First-principles data

At the r2SCAN level, orthorhombic Ag5Au6Ga in Immm shows a CIE L* of 90, a colour parameter a* of 0.00, a CIELAB yellow-blue coordinate b* of 20 and a CIELAB chroma of 20.